{"compound": "tetragonal GaYLa2N", "space_group": "#123", "system": "Y_{i}⁰ center, 30-atom supercell, referenced to the pure elements", "method": "HSE06 hybrid DFT", "remark": "doubtful: it includes the strain energy of another functional's geometry", "formation enthalpy [eV]": 4.14}